- anatase TiO2 with 1 B for Ti and 1 F for O in 16 formula units, lowest arrangement found, stress-free, space group P1, the ideal anatase cell's axes a ≤ b, single domain at 0 K and fixed strain: LDA (remark: the same calculation in r2SCAN+rVV10 missed its lab check; the cell is polar, so this may be a frozen ferroelectric's response) a-axis relative permittivity between −1 and +1 MV/cm 48.4, field-induced polarization along a at 1 MV/cm (stiffer sense) 4.17 μC/cm², stored energy density ∫E dP from 0 to 1 MV/cm along a, in the stiffer sense 2.07 J/cm³, polarization change ΔP along a under 1 MV/cm applied in the dielectrically softer sense 4.24 μC/cm², energy stored per unit volume at 1 MV/cm along a, in the more easily polarised sense 2.12 J/cm³
- Ruddlesden-Popper Ba4Zr3O10, (001) film at -2% biaxial strain, space group Cmce, the ideal Ruddlesden-Popper cell's axes a ≤ b, single domain at 0 K and fixed strain: r²SCAN+rVV10 with PBEsol's Born charges and ε∞ (remark: not checked against measurements; the Ruddlesden-Popper cell can't hold tilts that may lower it) secant permittivity along the film normal between ±1 MV/cm 30.5, induced OOP polarization at a bias field of 1 MV/cm 2.61 μC/cm², capacitive energy density at 1 MV/cm (E ⊥ film plane) 1.30 J/cm³
- Al/F co-doped BaZrO3 perovskite (1 Al replacing Zr and 1 F replacing O per 8 f.u.), most stable configuration found, fully relaxed, P4 symmetry, pseudocubic a ≤ b ≤ c, clamped single-domain values at 0 K: PBEsol (remark: not checked against measurements; its symmetry isn't settled) εr along c between E = −1 and +1 MV/cm 50.8, induced dipole moment per unit volume at 1 MV/cm along +c or −c, whichever is dielectrically stiffer 4.31 μC/cm², stored energy density U for a 1 MV/cm field in the less polarizable sense of the c axis 2.14 J/cm³, P(1 MV/cm) − P(0) along c in the softer sense 4.51 μC/cm², volumetric energy density stored on charging to 1 MV/cm along c with the softer bias polarity 2.28 J/cm³
- perovskite PbTiO3, (111) film at 0% biaxial strain, space group Cm, pseudocubic axes a ≤ b ≤ c, single domain at 0 K and fixed strain: PBEsol (remark: the same calculation in r2SCAN+rVV10 missed its lab check; the cell is polar, so this may be a frozen ferroelectric's response) secant permittivity along the film normal between ±1 MV/cm 208, out-of-plane induced polarization at 1 MV/cm (stiffer sense) 13.68 μC/cm², stored energy density U (E = 1 MV/cm, out of plane, stiffer polarity) 6.03 J/cm³
- TiO2:Dy,H (rutile, 1 Dy_Ti + 1 H_i in 16 f.u.), lowest-energy configuration found, relaxed to zero stress, space group P1, ideal rutile axes with a ≤ b, single domain at 0 K and constant strain: PBEsol (remark: the same calculation in r2SCAN+rVV10 missed its lab check; the rutile cell can't hold a distortion that may lower it; seems to include a switch that may be irreversible; the cell is polar, so this may be a frozen ferroelectric's response; undoped rutile TiO2 comes out much too soft) εr along c between E = −1 and +1 MV/cm 336, induced dipole moment per unit volume at 1 MV/cm along +c or −c, whichever is dielectrically stiffer 17.38 μC/cm², stored energy density U for a 1 MV/cm field in the less polarizable sense of the c axis 7.47 J/cm³, P(1 MV/cm) − P(0) along c in the softer sense 41.98 μC/cm², volumetric energy density stored on charging to 1 MV/cm along c with the softer bias polarity 15.81 J/cm³
- Ruddlesden-Popper phase Ba4Hf3O10, (001) layer, 0% equibiaxial strain, I4/mmm monodomain, Ruddlesden-Popper aristotype axes a ≤ b, constant-strain conditions at 0 K: r²SCAN+rVV10 with PBEsol's Born charges and ε∞ (remark: not checked against measurements) secant permittivity along the film normal between ±1 MV/cm 23.1, induced OOP polarization at a bias field of 1 MV/cm 1.96 μC/cm², capacitive energy density at 1 MV/cm (E ⊥ film plane) 0.98 J/cm³
- SrTiO3 (perovskite, 8 f.u. cell, 4 Ba in place of Sr), one quasi-random cell, (111) film clamped to the lattice of SrRuO3, space group Cc, pseudocubic axes a ≤ b ≤ c, single domain at 0 K and fixed strain: LDA (remark: the same calculation in r2SCAN+rVV10 missed its lab check; for one orientation of the dopants; seems to include a switch that may be irreversible; the cell is polar, so this may be a frozen ferroelectric's response; omits the quantum motion that keeps real SrTiO3 non-polar) secant permittivity along the film normal between ±1 MV/cm 303, out-of-plane induced polarization at 1 MV/cm (stiffer sense) 12.25 μC/cm², stored energy density U (E = 1 MV/cm, out of plane, stiffer polarity) 4.97 J/cm³
- perovskite BaTiO3 with 4 Bi for Ba and 4 Sc for Ti in 8 formula units, one quasi-random cell, stress-free, space group Cc, pseudocubic axes a ≤ b ≤ c, single domain at 0 K and fixed strain: PBEsol (remark: the same calculation in r2SCAN+rVV10 missed its lab check; the cell is polar, so this may be a frozen ferroelectric's response) b-axis large-signal dielectric constant κ for a ±1 MV/cm field swing 50.5, ΔPb at 1 MV/cm (stiffer polarity) 4.14 μC/cm², stored energy density at 1 MV/cm along the b axis for the stiffer field polarity 2.04 J/cm³, field-induced polarization at 1 MV/cm along b in the softer sense 4.62 μC/cm², Wst (1 MV/cm, E ∥ b, softer sense) 2.35 J/cm³
- Nb/N co-doped SrZrO3 perovskite (1 Nb replacing Zr and 1 N replacing O per 8 f.u.), most stable configuration found, fully relaxed, P1 symmetry, pseudocubic a ≤ b ≤ c, clamped single-domain values at 0 K: r²SCAN+rVV10 with PBEsol's Born charges and ε∞ (remark: not checked against measurements; the cell is polar, so this may be a frozen ferroelectric's response) a-axis relative permittivity between −1 and +1 MV/cm 40.1, field-induced polarization along a at 1 MV/cm (stiffer sense) 3.44 μC/cm², stored energy density ∫E dP from 0 to 1 MV/cm along a, in the stiffer sense 1.70 J/cm³, polarization change ΔP along a under 1 MV/cm applied in the dielectrically softer sense 3.47 μC/cm², energy stored per unit volume at 1 MV/cm along a, in the more easily polarised sense 1.73 J/cm³